Calculated properties

gaseous GeS, name: germanium monosulfide | ωB97M-V//ωB97X-D3(BJ) | positive-ion energy change on relaxing from the neutral's geometry: -0.28 eV | E(anion//anion) − E(anion//neutral): -0.13 eV
gaseous AlCl2(hfac), name: dichloro(hexafluoroacetylacetonato)aluminium | ωB97M-V//ωB97X-D3(BJ) | positive-ion energy change on relaxing from the neutral's geometry: -0.49 eV | E(anion//anion) − E(anion//neutral): -0.52 eV
gaseous TiCpBr, name: bromo(cyclopentadienyl)titanium | ωB97M-V//ωB97X-D3(BJ) | positive-ion energy change on relaxing from the neutral's geometry: -0.10 eV
gaseous SiCpF, name: (cyclopentadienyl)fluorosilicon | ωB97M-V//ωB97X-D3(BJ) | positive-ion energy change on relaxing from the neutral's geometry: -0.83 eV
gaseous Ru(allyl)Cl(CO)3, name: (allyl)tricarbonylchlororuthenium | ωB97M-V//ωB97X-D3(BJ) | positive-ion energy change on relaxing from the neutral's geometry: -0.82 eV
gaseous RhFCl2, name: dichlorofluororhodium | ωB97M-V//ωB97X-D3(BJ) (remark: a ground state's spin is unsure) | positive-ion energy change on relaxing from the neutral's geometry: -0.09 eV | E(anion//anion) − E(anion//neutral): -0.33 eV
gaseous CF3CHFCHF2, name: 1,1,1,2,3,3-hexafluoropropane | ωB97M-V//ωB97X-D3(BJ) | positive-ion energy change on relaxing from the neutral's geometry: -1.09 eV
gaseous GaMe2(OAc), name: (acetato)dimethylgallium | ωB97M-V//ωB97X-D3(BJ) | positive-ion energy change on relaxing from the neutral's geometry: -0.91 eV
gaseous MoF4Cl2, name: dichlorotetrafluoromolybdenum | ωB97M-V//ωB97X-D3(BJ) | positive-ion energy change on relaxing from the neutral's geometry: -1.46 eV | E(anion//anion) − E(anion//neutral): -0.36 eV
gaseous TiF(OH)3, name: fluorotrihydroxotitanium | ωB97M-V//ωB97X-D3(BJ) | positive-ion energy change on relaxing from the neutral's geometry: -1.18 eV
gaseous Y(OMe)2, name: dimethoxoyttrium | ωB97M-V//ωB97X-D3(BJ) | positive-ion energy change on relaxing from the neutral's geometry: -0.11 eV | E(anion//anion) − E(anion//neutral): -0.04 eV
gaseous BOCl2, name: dichlorooxoboron | ωB97M-V//ωB97X-D3(BJ) (remark: spin-contaminated; not a one-electron transition, so may not be a spectrum's first strong band) | ΔE for cation relaxation from the neutral equilibrium structure to a rearranged structure: -1.75 eV
gaseous SiHMe2, name: hydridodimethylsilicon | ωB97M-V//ωB97X-D3(BJ) | positive-ion energy change on relaxing from the neutral's geometry: -0.95 eV | E(anion//anion) − E(anion//neutral): -0.56 eV
gaseous TiCl3(OAc), name: (acetato)trichlorotitanium | ωB97M-V//ωB97X-D3(BJ) | positive-ion energy change on relaxing from the neutral's geometry: -0.94 eV | E(anion//anion) − E(anion//neutral): -0.55 eV
gaseous VI4, name: vanadium tetraiodide | ωB97M-V//ωB97X-D3(BJ) | positive-ion energy change on relaxing from the neutral's geometry: -0.06 eV | E(anion//anion) − E(anion//neutral): -0.45 eV
gaseous Pd(OH)2, name: dihydroxopalladium | ωB97M-V//ωB97X-D3(BJ) (remark: spin-contaminated) | positive-ion energy change on relaxing from the neutral's geometry: -0.22 eV
gaseous CH2=CF, name: 1-fluorovinyl radical | ωB97M-V//ωB97X-D3(BJ) (remark: spin-contaminated) | positive-ion energy change on relaxing from the neutral's geometry: -1.71 eV
gaseous AsHCl2, name: dichloroarsine | ωB97M-V//ωB97X-D3(BJ) | positive-ion energy change on relaxing from the neutral's geometry: -0.38 eV
gaseous CuHCl, name: chlorohydridocopper | ωB97M-V//ωB97X-D3(BJ) | ΔE for cation relaxation from the neutral equilibrium structure to a rearranged structure: -3.69 eV | E(anion//anion) − E(anion//neutral): -0.01 eV
gaseous CBrI3, name: bromotriiodomethane | ωB97M-V//ωB97X-D3(BJ) | ΔE for cation relaxation from the neutral equilibrium structure to a rearranged structure: -0.24 eV | E(anion//anion) − E(anion//neutral): -0.54 eV
gaseous SiMe2(OSiMe3), name: dimethyl(trimethylsiloxo)silicon | ωB97M-V//ωB97X-D3(BJ) | positive-ion energy change on relaxing from the neutral's geometry: -1.33 eV | E(anion//anion) − E(anion//neutral): -0.71 eV
gaseous Sb4, name: tetraantimony | ωB97M-V//ωB97X-D3(BJ) | positive-ion energy change on relaxing from the neutral's geometry: -0.38 eV
gaseous GeF4(OH2), name: aquatetrafluorogermanium | ωB97M-V//ωB97X-D3(BJ) (remark: DFT may falsely share the charge between the ion's pieces) | energy change on geometry relaxation after vertical ionization of the neutral (cation breaks into loosely associated fragments): -1.88 eV
gaseous GeHMe3, name: trimethylgermane | ωB97M-V//ωB97X-D3(BJ) | positive-ion energy change on relaxing from the neutral's geometry: -1.05 eV
gaseous WPhF5, name: pentafluoro(phenyl)tungsten | ωB97M-V//ωB97X-D3(BJ) | ΔE for cation relaxation from the neutral equilibrium structure to a rearranged structure: -0.62 eV | E(anion//anion) − E(anion//neutral): -0.44 eV
gaseous Pt(CO)3(PH3), name: tricarbonyl(phosphine)platinum | ωB97M-V//ωB97X-D3(BJ) | positive-ion energy change on relaxing from the neutral's geometry: -0.81 eV
gaseous InMe(NMe2)2, name: bis(dimethylamido)(methyl)indium | ωB97M-V//ωB97X-D3(BJ) | positive-ion energy change on relaxing from the neutral's geometry: -0.49 eV
gaseous RuH2(CO), name: carbonyldihydridoruthenium | ωB97M-V//ωB97X-D3(BJ) (remark: a ground state's spin is unsure) | ΔE for cation relaxation from the neutral equilibrium structure to a rearranged structure: -0.58 eV
gaseous SiF2Br2, name: dibromodifluorosilane | ωB97M-V//ωB97X-D3(BJ) | positive-ion energy change on relaxing from the neutral's geometry: -0.49 eV
gaseous Si(NMe2)3(OiPr), name: tris(dimethylamino)(isopropoxy)silane | ωB97M-V//ωB97X-D3(BJ) | positive-ion energy change on relaxing from the neutral's geometry: -0.61 eV
gaseous ReF6, name: rhenium hexafluoride | ωB97M-V//ωB97X-D3(BJ) | positive-ion energy change on relaxing from the neutral's geometry: -0.37 eV | E(anion//anion) − E(anion//neutral): -0.42 eV
gaseous TiMe, name: methyltitanium | ωB97M-V//ωB97X-D3(BJ) | positive-ion energy change on relaxing from the neutral's geometry: -0.03 eV | E(anion//anion) − E(anion//neutral): -0.01 eV